According to DFT-r2SCAN, a sheet of Ti2S3Se in Cm (1 layer) has an ionization potential of 6.54 eV.

According to DFT (LDA), BiGe2SbTe5(010) surface in No. 8 (9.1 Å film) has an ionization potential of 4.87 eV.

Measurements on SnO (P4/nmm) find an ionisation energy of 4.65 eV (film, p-type, measured in air, photoelectron spectroscopy in air). At the optB88-vdW level, an isolated sheet of romarchite (stannous oxide) (2 layers) shows an ionization potential of 4.60 eV.

According to HSE06@PBE, the (001) surface of Na4SnS4 in P-421c (13.9 Å film) has an ionization potential of 6.66 eV.

According to DFT-PBE, 2H-silver cobaltite(11-20) surface in No. 194 (5.8 Å film) has an ionization potential of 4.49 eV.

At the HSE06@PBE level, the (001) surface of tetragonal BaO2 in I4/mmm (13.8 Å film) shows an ionization potential of 5.72 eV.

According to DFT-PBEsol, the (001) face of laurite (ruthenium disulphide) (5.6 Å film) has an ionization potential of 5.01 eV.

At the DFT-r2SCAN level, Ge2Sn(11-20) surface in No. 156 (8.5 Å film, hydrogen-capped) shows an ionization potential of 4.59 eV.